* Li3RbS2 (space group #12): EV93 effective mass of electrons 0.42 m_0
* C4H6N6S3 (space group C2/c): rVV10 (remark: doubtful) effective mass of electrons 5.92 m_0
* Cs2SrClI3 (space group Immm): DFT-PBEsol effective mass of electrons 0.34 m_0
* Bi2LaO4Cl (space group #123), +1% (001) biaxial strain: DFT (r2SCAN) effective mass of electrons 0.30 m_0
* LaBaNO (space group #160), -1.6% (0001) biaxial strain: hybrid DFT (HSE06) effective mass of electrons 0.56 m_0
* C7H3F2P (space group #11): r2SCAN+D4 effective mass of electrons 2.73 m_0
* MgGeIn2Sb2O8 (space group #8): DFT-PBEsol effective mass of electrons 1.28 m_0
* GaSBr (space group #38): DFT (LDA) effective mass of electrons 0.30 m_0